Calculated properties

Q: What does derived from DFT (r²SCAN) give for wurtzite-stannite copper zinc silicon selenide?
A: The r2SCAN mean-field band gap underlying one-shot GW is 0.90 eV.

Task: estimate the derived from DFT (r²SCAN) result for CuHo3GeS7 in P63 (remark: 4f levels left out).
Answer: r2SCAN mean-field band gap underlying one-shot GW 2.05 eV

Task: estimate the derived from DFT (r²SCAN) result for alpha-alumina in R-3c.
Answer: r2SCAN mean-field band gap underlying one-shot GW 7.19 eV

Task: estimate the derived from DFT (r²SCAN) result for pyroxene-type GaBiO3.
Answer: r2SCAN mean-field band gap underlying one-shot GW 2.41 eV